DFT results

Sn2GaIn2 (C2/m); r²SCAN; width of the hyperbolic region: 0.00 eV; average imaginary part of the interband relative permittivity (800–2500 nm): 87
TaNb2Mn (I4/mmm); r²SCAN; width of the hyperbolic region: 0.00 eV; average imaginary part of the interband relative permittivity (800–2500 nm): 39
Al3Ni2Ca (P6/mmm); r²SCAN; width of the hyperbolic region: 0.00 eV; average imaginary part of the interband relative permittivity (800–2500 nm): 28
AuNiCaSi2 (I-4m2); r²SCAN; width of the hyperbolic region: 0.00 eV; average imaginary part of the interband relative permittivity (800–2500 nm): 25
Ni3As2Se2 (C2/m); r²SCAN; width of the hyperbolic region: 0.00 eV; average imaginary part of the interband relative permittivity (800–2500 nm): 47
Y3SbS2 (P-3m1); r²SCAN; width of the hyperbolic region: 0.00 eV; average imaginary part of the interband relative permittivity (800–2500 nm): 19
Ca4Au5Ge2 (P2/m); r²SCAN; width of the hyperbolic region: 0.34 eV; average imaginary part of the interband relative permittivity (800–2500 nm): 29
AuRh3Y4 (P4/mmm); r²SCAN; width of the hyperbolic region: 0.00 eV; average imaginary part of the interband relative permittivity (800–2500 nm): 26